Computed values

## GeSb3Si2Te9 [Cm]
LDA results
remark: doubtful: it includes the strain energy of another functional's geometry
energy of mixing ΔE_mix (reference states: GeSbTe3 and SiSbTe3, both in space group R3m): -2.7 meV/atom

## Ge2Sb3SiTe9 [Cm]
LDA results
remark: doubtful: it includes the strain energy of another functional's geometry
energy of mixing ΔE_mix (reference states: GeSbTe3 and SiSbTe3, both in space group R3m): -2.241 meV/atom